Computed values

GaFeCaO4 (space group Cmcm, no. 63), neutral vacant O site (VO) (4-fold site), 28-atom host supercell by N12 (remark: doubtful: the moment doesn't fit the electron count, so bands are partly filled on this k-mesh) → total spin magnetic moment of the cell 1.084 Bohr magnetons, largest atomic spin magnetic moment 3.709 Bohr magnetons
LiNbO3-type MgTiO3 (space group R3c), Ba substituting for Ti, 1 in 14 by DFT (PBEsol) → total spin magnetic moment of the cell 2 Bohr magnetons, largest atomic spin magnetic moment 0.340 Bohr magnetons
Zn4Mg2S5Se (space group Cm, no. 8), In replacing Zn (InZn) (site 2 of 4), sublattice concentration 1/12 by M06-SX (remark: doubtful) → total spin magnetic moment of the cell 1 Bohr magnetons
NaRb2P (space group P63/mmc, no. 194), neutral vacant P site (VP), 32-atom host supercell by DFT-LDA (remark: doubtful: the moment doesn't fit the electron count, so bands are partly filled on this k-mesh) → total spin magnetic moment of the cell 0.874 Bohr magnetons, largest atomic spin magnetic moment 0.053 Bohr magnetons